Simulation summary

V4Cr3Ru [Pmmm] by PBEsol → DOS near EF (about ±0.4 eV) 0.674 states/eV per atom
HfTaPt2Si2 [Pmn21] by vdW-DF3-opt1 → DOS near EF (about ±0.4 eV) 0.454 states/eV per atom, formation energy referenced to the Pnma phases of HfPtSi and TaPtSi 5.932 meV atom⁻¹
Sc₃C [Immm] by r2SCAN+SOC → DOS near EF (about ±0.4 eV) 1.010 states/eV per atom
Eu₂MgZnAl₆ [C222] by r2SCAN → DOS near EF (about ±0.4 eV) 1.160 states/eV per atom, spin polarisation of the electronic states near the Fermi level 78.17 %, polycrystalline shear modulus in the Voigt-Reuss-Hill approximation 41.59 GPa, Hill-averaged Young's modulus 100.7 GPa, max. Γ phonon freq. (computed cell) 388.5 cm^-1, max. atomic spin moment ms 6.897 μ_B
Ta₃Mo₅ [P4/mmm], neutral tantalum monovacancy (V_Ta) (site 2 of 2), 32-atom cell by PBEsol → DOS near EF (about ±0.4 eV) 0.713 states/eV per atom
La2Pd2Si3Ge [Amm2] by PBEsol → DOS near EF (about ±0.4 eV) 0.392 states/eV per atom, formation energy referenced to the Cmcm phases of LaPdGe₂ and LaPdSi₂ -10.98 meV atom⁻¹
Fr₂AlSb₂ [C2/c] by HSE06 → DOS near EF (about ±0.4 eV) 0.704 states/eV per atom
PtCu [Pm3̄m] by r2SCAN (remark: doubtful: the average over energy may be far from the value at the Fermi level itself, and can even change the other way) → DOS near EF (about ±0.4 eV) 1.146 states/eV per atom
Ta₄TiC₅ [R3̄m], hafnium-on-tantalum substitution (Hf_Ta) (site 2 of 2), 1 in 16 by HSE06 → DOS near EF (about ±0.4 eV) 0.252 states/eV per atom
MgPd2Ag [P4/mmm], Au substituting for Pd, 1 in 16 by r2SCAN (remark: doubtful: the average over energy may be far from the value at the Fermi level itself, and can even change the other way) → DOS near EF (about ±0.4 eV) 0.286 states/eV per atom
CaRuB [P4/nmm], neutral boron monovacancy (V_B), 24-atom cell by HSE06 → DOS near EF (about ±0.4 eV) 0.517 states/eV per atom
MnSnNi₆ [Fm3̄m] by rSCAN → DOS near EF (about ±0.4 eV) 0.659 states/eV per atom, spin polarisation of the electronic states near the Fermi level -30.65 %, max. atomic spin moment ms 3.743 μ_B
ordered WGe₀.₇₅Si₁.₂₅ [Amm2] by LDA → DOS near EF (about ±0.4 eV) 0.183 states/eV per atom
Ru₂IrCo [P6̄m2], platinum-on-cobalt substitution (Pt_Co), 12.5% Pt by HSE03 → DOS near EF (about ±0.4 eV) 0.740 states/eV per atom
BaCa₂La₃Ge₃Sn₃ [C2] by HSE03 → DOS near EF (about ±0.4 eV) 0.568 states/eV per atom
tetragonal Pt₃Al [P4/mbm], scandium-on-aluminum substitution (Sc_Al), 1 in 8 by r2SCAN → DOS near EF (about ±0.4 eV) 0.559 states/eV per atom